Simulation summary

Crystal	Symmetry	System	Method	Remark	Result
Ge(111), with one H on each top Ge atom	-	etch step (*Ge)GeCl3 + Cl(g) → *Ge• + GeCl4(g) (Cl• breaking the last Ge-Ge back bond; once the site has reacted with 2 HCl), 1.25 nm² cell	rev-vdW-DF2//r2SCAN+rVV10	r2SCAN+rVV10 missed its lab check on barriers; a barrierless path may exist; semilocal DFT tends to lower or remove radicals' barriers	ΔE‡ relative to the adsorbed state 0.14 eV
hafnium metal (Hf)	P6$_3$/mmc	cleavage along the (10-11) plane, cut across the 2.02 Å interlayer gap	r²SCAN	r2SCAN probably overstates the clean faces' magnetism	unrelaxed E$_{sep}$ (opening δ = 0.15 Å) 0.075 J m-2; unrelaxed E$_{sep}$ (opening δ = 0.3 Å) 0.264 J m-2; unrelaxed E$_{sep}$ (opening δ = 0.45 Å) 0.517 J m-2; unrelaxed E$_{sep}$ (opening δ = 0.6 Å) 0.790 J m-2; unrelaxed E$_{sep}$ (opening δ = 0.8 Å) 1.148 J m-2; unrelaxed E$_{sep}$ (opening δ = 1.05 Å) 1.599 J m-2